alpha-Al2O3 (R-3c), La on Al's site next to Y on Al's site, charge +1, spin 1/2, about C1 symmetry, nucleus: Al with 6 O at 1.79 to 2.01 Å, 1.97 Å from the atom with the most spin / PBEsol on HSE06 geometries / quadrupole coupling eQVzz/h of ²⁷Al: 4.27 MHz / net spin on the atom (in its Voronoi cell): -0.005 electrons
wurtzite AlN (P63mc), Ge on Al's site next to Zr on Al's site, charge +1, spin 1/2, about Cs symmetry, nucleus: Al with 4 N at 1.85 to 1.90 Å, 3.2 Å from the atom with the most spin, mean of 2 alike / DD-PBE0 on HSE06 geometries (remark: this charge is never the stable one; the sign means little, as η is near 1) / quadrupole coupling eQVzz/h of ²⁷Al: 2.75 MHz